DFT results

With r2SCAN, we obtain for Y₂Ni₂Hg (Cmmm) a proportion of the positive part of the thermal expansion coefficient α at 300 K cancelled by phonons with Grüneisen parameter γ < 0, from the r2SCAN functional of 0.00 % and a mean linear thermal expansion coefficient at 300 K within the full quasi-harmonic approximation (r2SCAN) of 14.2 10⁻⁶/K.
With r2SCAN, we obtain for NbTe₅ (Cmcm) an ωp,mid/ωp,max (principal values) of 0.91, a solar absorptance of a flat surface of 50 %, a T_vis (daylight, 10 nm thick film) of 31 %, a plasmonic quality factor −ε1/ε2 at 633 nm of 0.00, a R at 633 nm of 44 % and a reflectance difference between polarizations at 633 nm of 21 points.
Calculations on Bi₄Fe₃ScO₁₂ (C2) with r2SCAN yield a ΔEf of -1.72 eV per atom.
With r2SCAN, we obtain for the (110) surface of MgAgSb (I-4c2) (remark: perhaps lowered by a distortion) a specific surface energy of 0.52 J/m2.
With r2SCAN, we obtain for Y3Rh (Pnma) a ΔEf of -0.52 eV per atom.
With r²SCAN, with independent particles, we obtain for Fe₇Ni₅ (Cmmm) a film extinction coefficient at 193 nm of 1.66 and a film RI at 193 nm of 1.06.
Calculations on the (210) surface of AuCd₃ (Pm-3m) with r2SCAN yield a vacuum work function of 4.08 eV.
With G0W0 with spin-orbit coupling, we obtain for BaAl2Te4 (P4/nbm) a computed bandgap energy of 2.63 eV.
Calculations on GeSb2Te4 (R3m) with HSE06+D3 yield a ΔEf of -0.11 eV per atom. As measured, GeSb2Te4 (phase not stated) has a formation enthalpy of -92 kJ/mol.
Calculations on ZrMo₂O₈ (C2/c) with r2SCAN yield a conduction-band density of states effective mass of 1.99 m₀, a hole DOS mass of 5.74 m₀, a minimum interband spacing to the next-higher band over near-edge electron states of 0.15 eV, a m*e along the lightest axis of 1.22 m₀, an electron effective mass in the heaviest direction of 2.93 m₀ and an abs(Ec↑ − Ec↓) of 0.00 eV.
Calculations on the (100) surface of RuNbO₄ (I4₁md) with r2SCAN yield a specific surface energy of 1.08 J/m2.
With r2SCAN, we obtain for Sr₂ErBiO₆ (P2₁/c) a maximum directional lattice thermal conductivity at 300 K from the Boltzmann transport equation with r2SCAN of 4.11 W/(m K).
Calculations on PbSn3 (P-4m2) with r²SCAN+rVV10, from the optical spectrum yield a Drude plasma energy ħω_p of 1.65 eV.
Calculations on NaTaSiO₅ (C2/c) with r²SCAN+rVV10 yield a total magnetic moment per atom of 0.00 μB per atom.
Calculations on PdSeS (P212121) with HSE06+D3 yield a mean atomic volume of 19.6 Å3/atom.
Calculations on KP (P212121) with HSE06 yield a computed bandgap energy of 1.82 eV.